First-principles data

* reduced-density amorphous InGaZnO$_4$ (ρ = 5.24 g cm⁻³), O atom (bonded to 2 In and 2 Ga at 2.02 to 2.24 Å), non-defective cell, melt-quench realization 3: LAK on r²SCAN geometries (remark: such values missed their lab check; a learned potential made the glass) ¹⁷O quadrupole coupling C_Q (eQV_zz/h) -2.94 MHz
* quartz (silica) (space group No. 154), germanium replacing silicon next to an oxygen interstitial (Ge$_\text{Si}$–O$_\text{i}$), charge +1, spin 1/2, about C1 symmetry, nucleus: O with 2 Si at 1.59 to 1.63 Å, 3.17 Å from the atom with the most spin: r²SCAN on HSE06 geometries electric quadrupole interaction constant eQV_zz/h of O-17 -4.62 MHz, atomic spin population (Voronoi partitioning) 0.030 electrons
* hydroxylated m-HfO$_2$($\bar{1}$11) slab with 2.3 singly coordinated and 2.3 bridge-bonded OH groups per nm² of surface, surface O atom (bonded to 3 Hf, and to Hf of the adsorbate; 1.2 Å below the adsorbate-free surface's top heavy atom) beside the adsorbed product of the step O-H* + Hf(OtBu)4 → O-Hf(OtBu)3* + tBuOH, coverage 0.76 × 10¹⁴ cm⁻²: r²SCAN on r²SCAN+rVV10 geometries (remark: the product may have lower forms) ground-state Bader charge of O -1.36 e, Bader charge of O with the core hole (hole charge included) -0.83 e
* gas-phase TS for Al(CH$_3$)$_3$ + Si(NH$_2$)$_4$ → Al(NHSi(NH$_2$)$_3$)(CH$_3$)$_2$ + CH$_4$, singlet path; second reactant: a molecular model of an amino group; surface modeled: silicon nitride: ωB97X-D3(BJ) bond-forming H···C distance 1.44 angstrom, forming-bond H-C Mayer BO 0.44
* beta-silicon nitride, boron replacing silicon next to phosphorus replacing silicon (B$_\text{Si}$–P$_\text{Si}$), charge -1, spin 1/2, about C1 symmetry, nucleus: Si with 4 N at 1.75 to 1.79 Å, 2.52 Å from the atom with the most spin: r²SCAN on HSE06 geometries (remark: this charge is never the stable one; the isotropic part lacks core polarization) ²⁹Si isotropic hyperfine coupling constant -8.21 MHz, anisotropic HF interaction constant b for ²⁹Si (defined by A∥ = a + 2b) -10.9 MHz
* rutile SnO2 (space group P42/mnm), Y on Sn's site, charge -1: PBEsol (partly with r²SCAN force constants) + T-matrix (remark: not checked against measurements; the defect's scattering is probably a little low; a weak resonance can come from the cell's size) ν$_{res}$ for phonon scattering 2.2 THz
* SiCl2F adsorbed on Si-terminated NiSi2(111): RPBE//rev-vdW-DF2 (remark: the same calculation in rev-vdW-DF2 missed its lab check) formation energy with HF(g), SiH$_4$(g), HCl(g) and H$_2$(g) as reference species -2.74 eV
* 4H-SiC (space group P63mc), S on Si's site, on the quasi-cubic site of Si, net spin 1 μB at charge -1 and 0 μB at charge -2: r²SCAN (remark: one charge would lose its carrier to a band; such values missed their lab check) lattice relaxation energy in charge state -1, starting from the relaxed structure of charge state -2 0.38 eV, mean number of phonons emitted (Huang–Rhys factor) on relaxing in charge state -1 from the charge -2 geometry 8.4, effective phonon energy ħΩ in charge state -1, along the -1/-2 configuration coordinate 38 meV, lattice relaxation energy in charge state -2, starting from the relaxed structure of charge state -1 0.37 eV, mean number of phonons emitted (Huang–Rhys factor) on relaxing in charge state -2 from the charge -1 geometry 8.2, effective phonon energy ħΩ in charge state -2, along the -1/-2 configuration coordinate 38 meV